Calculated properties

Zr3GeO8 (space group I-42m), (001) surface by r2SCAN+rVV10 → semilocal electron affinity 3.39 eV, semilocal ionisation energy 7.98 eV
Pb15CrTe16 (space group Im-3m) by HSEsol → net moment 0.12 μB per atom
Hf4TlN2 (space group Cmcm) by DFT-r2SCAN → volume 16.0 Å³ per atom
LaHfN2 (space group R-3m) by DFT-r2SCAN → density 10.04 g/cm³, energy above competing phases -9 meV/atom, cohesive energy 6.77 eV/atom, states at Fermi level 0.27 per eV per atom
CdZnSi2P4 (space group I-4) by r2SCAN with spin-orbit coupling → valley splitting of the valence edge in r2SCAN 0.000 meV
MoSeS (space group P-3m1), Nb replacing Mo (NbMo) by the study of a defect in HSE06 (with r2SCAN+rVV10's lattice and size correction) → defect's acceptor level by HSE06, above the valence-band top 0.25 eV, defect's deepest level by HSE06, from the nearer band edge 0.25 eV
MgAlSi (space group Pnma) by DFT-PBEsol → shear modulus 33 GPa, Young's modulus 85 GPa
Rh3TlPbSe2 (space group R-3m) by r2SCAN+rVV10 → bulk modulus 104 GPa
TiNbSbO6 (space group P-1) by G₀W₀@r2SCAN (with r2SCAN's spin-orbit coupling added) → theoretical least direct gap by G0W0 with spin-orbit coupling 3.94 eV, theoretical excess of the least direct gap over the band gap by G0W0 with spin-orbit coupling 0.00 eV
thortveitite-type Sc2Ge2O7 by r2SCAN+rVV10 → energy of formation -2.81 eV per atom
Sr26CaO27 (space group Fm-3m) by r2SCAN0 → density 5.02 g/cm³, energy above competing phases 4 meV/atom
MnN(11-20) (space group R3m), slab: large by the study of adsorption in HSE06 (starting from r2SCAN's structures) → adsorption energy of H by HSE06 -1.31 eV
NaSc3Se4 (space group P6_3/mmc) by r2SCAN+rVV10 → net moment 0.00 μB per atom
Mg4Al (space group C2/m) by r2SCAN+rVV10 → energy of formation 0.03 eV per atom
Ag2ZnGeSe2S2 (space group C2) by DFT-HSE06 → theoretical least direct gap 1.30 eV, theoretical band gap with spin-orbit coupling 1.27 eV
YZr2N3 (space group I4/mmm), interstitial Fe by DFT-r2SCAN → binding energy of one added Fe atom -5.52 eV, volume that one added Fe atom takes up 15.4 Å³, change of the cell's net moment with one Fe atom added 0.00 μB
B20 MnSi (space group P213), (111) surface by DFT-r2SCAN → surface energy 2.07 J/m²
Cu15Si4-type Li15Ge4(110) by DFT-r2SCAN (remark: on the second side of (110), O next to Li, H to Ge and Li) → barrier to splitting adsorbed H2O in r2SCAN 0.06 eV, transition-state energy for splitting H2O in r2SCAN -1.071 eV
BaIrIn2 (space group Cmcm) by DFT-r2SCAN → shear modulus 26 GPa, Young's modulus 68 GPa
Cu4O(AsO4)2(001) (space group P-1), slab: large by DFT-r2SCAN → adsorption energy of H by r2SCAN -1.27 eV
Cu2HgIn2S5 (space group Cm), Rh replacing Hg (RhHg) by the study of a defect (r2SCAN, along one configuration coordinate) → width of the defect's emission band at half its height, at 300 K 0.24 eV, defect's Huang-Rhys factor 6.3
Ba2CdAs2 (space group Cmc21), interstitial H by r2SCAN, against HSE06's band edges → defect's donor level, below the conduction-band bottom 0.33 eV, defect's deepest level, from the nearer band edge 0.33 eV, defect's acceptor level, above the valence-band top 0.69 eV, formation energy of interstitial H⁺ at the valence-band top 0.56 eV
ScB3O6 (space group C2) by DFT-HSE06 → theoretical band gap 6.23 eV
K2MgCl4 (space group I4/mmm) by evGW0 → theoretical band gap 8.67 eV